Simulation summary

crystal & space group & case & theory & result \\
\hline
CrAgP$_{2}$Se$_{6}$ & C2, No. 5 & two-dimensional (2D) nanosheet, 2-layer-thick film & DFT (PBE) & electron affinity 4.43 eV \\
ZrO2 & P42/nmc & (100) surface, 9.0 Å film & DFT (PBE) & ionization energy 5.08 eV \\